Ca$_3$Y$_2$Sb$_4$ in #7 by DFT-r2SCAN -> atomic volume 30 Å³ per atom
Cr$_2$GeO$_5$ in #2 by r2SCAN+U -> atomic volume 11 Å³ per atom
Ni$_3$O$_4$ in #12 by r2SCAN+U -> atomic volume 10 Å³ per atom
Ba2IrHO3 in Immm by DFT-r2SCAN -> atomic volume 15 Å³ per atom
Sr2YbTaO6 in P21/c by DFT-r2SCAN -> atomic volume 14 Å³ per atom
ZrTiWS$_7$ in #6 by r2SCAN+rVV10 -> atomic volume 20 Å³ per atom
CsRb$_3$CaCr$_3$Br$_6$Cl$_6$ in #99 by r2SCAN+rVV10 -> atomic volume 28 Å³ per atom
MnPt$_4$Ag in #123 by DFT-r2SCAN -> atomic volume 15 Å³ per atom
ZnNiSb2O5 in P-1 by r2SCAN+U+rVV10 -> atomic volume 14 Å³ per atom
K$_2$Ba$_2$GaGe$_2$ in #6 by DFT-r2SCAN -> atomic volume 42 Å³ per atom
LaSc(BH$_4$)$_6$ in #155 by r2SCANh -> atomic volume 10 Å³ per atom
Sc$_6$O$_5$ in #65 by DFT-r2SCAN -> atomic volume 12 Å³ per atom